Within PET-OMat-S (machine-learned potential), V$_{3}$C (No. 63) is found to have a ΔH$_{f}$ of -0.35 eV/atom. Within SevenNet-0 (machine-learned potential), BeZn$_{4}$Se$_{2}$Te$_{3}$ (No. 160) is found to have a ΔH$_{f}$ of -0.54 eV/atom. Ni7GaAs2 (I4/mmm) was studied in GGA-PBEsol, where its ΔH$_{f}$ equals -0.29 eV/atom. ZrAlGe (No. 63) was studied in GGA-PBEsol, where its ΔH$_{f}$ equals -0.60 eV/atom. Within r2SCAN meta-GGA, RuInS$_{4}$ (No. 14) is found to have a ΔH$_{f}$ of -0.42 eV/atom. Within GGA-PBEsol, ScMn$_{3}$Cu$_{12}$ (No. 123) (remark: not the ground state) is found to have a ΔH$_{f}$ of 0.12 eV/atom. Ag$_{2}$ZnSiSSe$_{3}$ (No. 9) was studied in HSE06 hybrid DFT, where its ΔH$_{f}$ equals -0.51 eV/atom. Within r2SCAN-L, Hf$_{4}$B$_{3}$C (No. 221) is found to have a ΔH$_{f}$ of -0.60 eV/atom. NbCo$_{3}$NiAg (No. 8) (Cm order with 33% unlike pairs) was studied in r2SCAN meta-GGA (remark: doubtful), where its ΔH$_{f}$ equals 0.02 eV/atom. BaSnCuSe3 (P21/m) was studied in AM05 (remark: doubtful: it includes the strain energy of another functional's geometry), where its ΔH$_{f}$ equals -0.91 eV/atom. Within PET-OMat-S (machine-learned potential), ZnFe$_{2}$Se$_{4}$ (No. 12) (remark: doubtful: it relaxed to a cell whose proportions differ from the given one's by over 8%) is found to have a ΔH$_{f}$ of -0.22 eV/atom. RuNi$_{3}$SiGe (No. 187) was studied in DFT-LDA, where its ΔH$_{f}$ equals -0.30 eV/atom. Within r2SCAN meta-GGA, YLa3O6 (R-3) is found to have a ΔH$_{f}$ of -3.71 eV/atom. Li2CaAg2Bi2 (R-3m) was studied in HSE06 hybrid DFT (remark: doubtful: it includes the strain energy of another functional's geometry), where its ΔH$_{f}$ equals -0.51 eV/atom. BaSr$_{2}$Lu$_{2}$O$_{6}$ (No. 139) was studied in WC (remark: doubtful: it includes the strain energy of another functional's geometry), where its ΔH$_{f}$ equals -3.17 eV/atom. Within r2SCAN meta-GGA, Fr₃RbK₂Bi₂ (P3m1) is found to have a ΔH$_{f}$ of -0.48 eV/atom.